Computed values

Calculations on TiNbHf<sub>2</sub>O<sub>8</sub> [Pmm2, no. 25] with SevenNet-l3i5 (machine-learned potential) yield a volume of 11.1 Å³/atom.
With PET-OMat-S (machine-learned potential), we obtain for HgCd<sub>5</sub>Se<sub>5</sub>Te [P3m1, no. 156] a bulk modulus of 41 GPa.